Within PBE, trigonal Bi<sub>2</sub>VMn (P-3m1) is found to have a cell length a of 4.199 Å, a unit-cell edge length c of 6.025 Å, a crystallographic density D<sub>x</sub> of 9.457 g/cm3, a ⟨d<sub>NN</sub>⟩ of 2.852 Å and a shortest interatomic distance d<sub>min</sub> of 2.850 Å.

The (10-10) surface of Zr2CN (R-3m) (3.8 Å film) was studied in PBEsol, where its E<sub>surf</sub> equals 2.76 J/m2.

Within PBEsol, a (1 0 0)-oriented surface of tetragonal SiO<sub>2</sub> (I4<sub>1</sub>/amd) (5.3 Å thick layer) is found to have an E<sub>surf</sub> of 1.37 J/m2. Experimentally, SiO2 (phase not stated) has a mean surface energy of 0.287 J/m² (surface free energy in vacuo).

A neutral Zr vacancy in ZrTiS4 (P-3m1) (24-atom cell) was studied in vdW-DF-C09 (remark: doubtful: the moment doesn't fit the electron count, so bands are partly filled on this k-mesh), where its net magnetic moment of the simulation cell (spin only) equals 1.788 Bohr magnetons and its maximum local spin moment equals 0.265 Bohr magnetons.